DFT results

InGaZnO₄ (amorphous), In atom (neighbours O at 2.07, 2.10, 2.11, 2.19 and 2.61 Å; H at 2.21 Å; nearest metal Ga at 3.21 Å; 2.21 Å from the defect) at interstitial H (charge 0; as H on metal; nearest metals Zn at 1.7 Å, In at 2.2 Å, Ga at 2.7 Å, Ga at 3.1 Å and Ga at 3.2 Å) | LAK on r²SCAN geometries (remark: a learned potential made the glass; the structure isn't a minimum in HSE06; the isotropic part lacks core polarization; this form is never the stable one in HSE06) | isotropic ¹¹⁵In hyperfine coupling -119 MHz | principal ¹¹⁵In hyperfine value (smallest in size) -95.0 MHz | principal ¹¹⁵In hyperfine value (middle in size) -128 MHz | principal ¹¹⁵In hyperfine value (largest in size) -133 MHz
electron-attachment-induced cleavage of vapor-phase SiHF₂Cl into neutral SiF₂Cl and the atomic hydrogen anion | CCSD(T)//ωB97X-D3(BJ) (remark: not checked against measurements) | thermochemical threshold energy at 0 K 3.45 eV
the reaction TiBr3* → TiBr2* + Br* on Si-terminated C49-TiSi2(021) (axes a < c < b) | rev-vdW-DF2 (remark: this method missed its lab check; the surface itself rearranges) | activation barrier from the adsorbed reactant 0.49 eV
two-atom system of uncharged V and Os in free space, lowest electronic state found | scalar-relativistic r²SCAN | energy of the next electron configuration found above the lowest (1.3 Å apart) 0.21 eV | energy of the next electron configuration found above the lowest (1.4 Å apart) 0.50 eV | energy of the next electron configuration found above the lowest (1.5 Å apart) 0.30 eV | energy of the next electron configuration found above the lowest (1.6 Å apart) 0.17 eV | energy of the next electron configuration found above the lowest (1.8 Å apart) 0.06 eV
two-atom system of uncharged Rb and Pd in free space, lowest electronic state found, relative to the separate atoms | scalar-relativistic LDA (remark: not checked against measurements) | interaction energy (0.7 Å apart) 833.6 eV | interaction energy (0.8 Å apart) 509.7 eV | interaction energy (0.9 Å apart) 308.9 eV | interaction energy (1 Å apart) 188.1 eV | interaction energy (1.1 Å apart) 116.2 eV | interaction energy (1.2 Å apart) 72.60 eV
reaction Al(CH2CHCH2)(N(CH3)2)2* → Al(N(CH3)2)2* + CH2CHCH2* on Al/Co-terminated CoAl(110) | rev-vdW-DF2 | Al-C distance in the transition state (breaking bond) 2.52 Å | magnitude of the transition state's imaginary frequency (rigid slab) 133 cm-1 | net Bader charge on the adsorbate in the transition state -0.38 e | zero-point correction to the forward barrier -0.03 eV
added aluminum atom in amorphous SiO₂ of low density, charge +1, mean over cells' lowest sites | r2SCAN (remark: this method missed its lab check; the glass is a bond-switching model) | distance from Al to its nearest atom 1.69 Å
zinc-blende Ge₀.₅Si₀.₅, F replacing Ge (F_Ge) | r2SCAN | distance from the F atom to its nearest neighbour, Si (charge +1) 1.66 Å | displacement of the F atom from the lattice site (charge +1) 0.90 Å | distance from the F atom to its nearest neighbour, Si (charge 0) 1.66 Å | displacement of the F atom from the lattice site (charge 0) 1.00 Å | distance from the F atom to its nearest neighbour, Si (charge -1) 1.67 Å | displacement of the F atom from the lattice site (charge -1) 1.26 Å
two-atom system of uncharged Y and Hf in free space, lowest electronic state found, relative to the separate atoms | scalar-relativistic Hartree-Fock (remark: not checked against measurements; lacks spin-orbit coupling, which matters here) | interaction energy (1.8 Å apart) 8.908 eV | interaction energy (2 Å apart) 4.041 eV | interaction energy (2.2 Å apart) 1.873 eV | interaction energy (2.4 Å apart) 0.522 eV
hydrogen-passivated (2×1) reconstruction of the silicon (001) surface, outside the reaction site, reaction H2O(g) → OH* + H* (dissociative adsorption) at the two atoms of one dimer (bare Si and bare Si), 2.36 nm² cell | transition-state theory on HSE06-D3(BJ)//r²SCAN+rVV10 (remark: r2SCAN+rVV10 missed its lab check on barriers) | log10 of the rate of crossing the barrier in s⁻¹ (from the gas at 1 Torr, per free site, 800 °C) 4.7 | log10 of the rate of crossing the barrier in s⁻¹ (from the gas at 1 Torr, per free site, 1000 °C) 4.4 | log10 of the rate constant of crossing the barrier in s⁻¹ (from the adsorbed state, 400 °C) 11.3 | log10 of the rate constant of crossing the barrier in s⁻¹ (from the adsorbed state, 600 °C) 11.6 | log10 of the rate constant of crossing the barrier in s⁻¹ (from the adsorbed state, 800 °C) 11.8 | log10 of the rate constant of crossing the barrier in s⁻¹ (from the adsorbed state, 1000 °C) 11.9
polar orthorhombic (Pca21) HfO2 with Ca on 3.12% of the cation sites and compensating vacancies on 1.56% of the O sites, (001) film at -3% biaxial strain, one quasi-random Hf31CaO63 cell, uniform polarization reversal through the tetragonal structure | r²SCAN+rVV10 (remark: not checked against measurements) | switching barrier 74.5 meV per formula unit | energy of the reversed state relative to the start, with the dopants left in place 24.8 meV per formula unit | spontaneous polarization (half the charge switched along c) 58.1 μC/cm²
gas-phase dissociative electron attachment e⁻ + InH2(hmds) → InH2 + hmds⁻, hmds: bis(trimethylsilyl)amido | ωB97M-V//ωB97X-D3(BJ) (remark: not checked against measurements) | thermochemical threshold energy at 0 K 0.92 eV
Pd2Al3 (P-3m1), interstitial C | RPBE + defect scattering theory (remark: not checked against measurements) | residual resistivity in the dilute limit (averaged over directions) 30.5 μΩ cm per at.%
CuAu-ordered Ga₀.₅Al₀.₅As (P4̄m2), Rh replacing Ga (Rh_Ga), an ordered alloy | HSE06 (remark: less sure for a partly filled d or f shell) | transition level above valence band (+1/0) 0.45 eV | transition level below conduction band (+1/0) 1.40 eV | transition level above valence band (0/-1) 0.81 eV | transition level below conduction band (0/-1) 1.04 eV
corundum (Al₂O₃), Si replacing Al (Si_Al), charge +1 | r2SCAN (remark: such values missed their lab check, which had only other elements) | initial-state Al 2p binding-energy shift from the perfect crystal (one atom 2.6 Å from the defect's centre) 0.51 eV | initial-state Al 2p binding-energy shift from the perfect crystal (mean over 3 atoms 2.8 Å from the defect's centre) 0.44 eV | initial-state Al 2p binding-energy shift from the perfect crystal (mean over 2 atoms 3.2 Å from the defect's centre) 0.44 eV
ZnTe, N replacing Te (N_Te) | r²SCAN+rVV10 with HSE06 band edges (remark: this method missed its lab check) | highest stable charge 0.00 e | lowest stable charge -1 e